Calculated properties

1. Ga3AlAs2Bi2 in Pm, (001) biaxial strain, ε = -2%: DFT-PBE calculated E_gap 0.00 eV
2. Ga3AlP4 in Amm2, under an applied pressure of 1.5 GPa: PBE+D3 average electron effective mass 0.29 m₀